{"formula": "cubic Laves phase Al2La", "case": "neutral N in an interstitial position (N_{i}), supercell of 24 atoms, under aluminum-rich conditions", "xc": "DFT (PBEsol)", "remark": "doubtful", "formation enthalpy [eV]": -0.90}
{"formula": "AgPtY2", "sg": "P4/mmm", "case": "(110) surface plane, 5.0 Å thin film", "xc": "WC", "remark": "doubtful: it includes the strain energy of another functional's geometry", "surface formation energy [J/m²]": 1.20}
{"formula": "Ge3OZr5", "sg": "P63/mcm", "case": "neutral O-site vacancy (VO), vs. pure elements, 36 atoms/cell", "xc": "DFT (r2SCAN)", "formation enthalpy [eV]": 5.25}
{"formula": "AuGa3Sc2", "sg": "P3m1", "case": "neutral Sc self-interstitial (Sc_{i}), vs. pure elements, 36 atoms/cell", "xc": "hybrid DFT (HSE06)", "remark": "doubtful: it includes the strain energy of another functional's geometry", "formation enthalpy [eV]": 2.49}
{"formula": "Ba2LuO6W", "sg": "Fm-3m", "case": "(110) surface plane, 11.7 Å thin film", "xc": "hybrid DFT (HSE06)", "mean density of states in a window of roughly ±0.2 eV centred on EF [states/eV per atom]": 0.328}
{"formula": "B3Ir2", "sg": "P63/mmc", "xc": "HSE12", "mean density of states in a window of roughly ±0.2 eV centred on EF [states/eV per atom]": 0.164}
{"formula": "Cd3SSe3Sn", "sg": "Fmm2", "xc": "BEEF-vdW", "mean density of states in a window of roughly ±0.4 eV centred on EF [states/eV per atom]": 0.154}
{"formula": "chalcopyrite ZnSiAs2", "sg": "I-42d", "case": "Cd substituting for Zn, 1 in 8", "xc": "MACE-MPA-0 (machine-learned potential)", "ΔE_sub [eV]": 0.41}
{"formula": "CdI2-type S2Si", "sg": "P-3m1", "case": "two-dimensional crystal, 2-layer stack", "xc": "DFT-LDA", "effective mass of electrons [m_e]": 0.27}
{"formula": "CuMg4Ni3", "sg": "C2/m", "xc": "DFT (r2SCAN)", "mean density of states in a window of roughly ±0.4 eV centred on EF [states/eV per atom]": 0.490}
{"formula": "BaV2CoO8", "sg": "P-3", "case": "(10-10) surface, 4.5 Å film", "xc": "DFT (r2SCAN)", "net magnetization [μB per atom]": 0.08}
{"formula": "Mg3Pt2Zr", "sg": "Pmc21", "case": "neutral Mg-site vacancy (VMg) (next to 8 Mg, 5 Pt and 2 Zr), vs. pure elements, 24 atoms/cell", "xc": "DFT (r2SCAN)", "formation enthalpy [eV]": 2.03}
{"formula": "UO2F2", "sg": "R-3m", "case": "sheet, 2 layers", "xc": "HSE06+D3(BJ)", "remark": "doubtful", "effective mass of electrons [m_e]": 5.16}
{"formula": "AuBa4Rh2Zn", "sg": "P-6m2", "xc": "DFT-LDA", "computed energy band gap [eV]": 0.00}
{"formula": "AsGa2In4Sb5", "sg": "P3m1", "xc": "DFT (r2SCAN)", "lattice parameter a [angstrom]": 4.471, "c-axis lattice parameter [angstrom]": 22.19}
{"formula": "AsAuTe", "sg": "P21/c", "case": "(001) surface plane, 12.9 Å thin film", "xc": "hybrid DFT (HSE06)", "remark": "doubtful: it includes the strain energy of another functional's geometry", "surface formation energy [J/m²]": 0.41}